When AlScY2N4 (No. 10) is calculated with PET-MAD-S 1.6 (machine-learned potential) (remark: without LO-TO splitting), the maximum zone-center phonon frequency (no LO-TO splitting) is 653 cm^-1.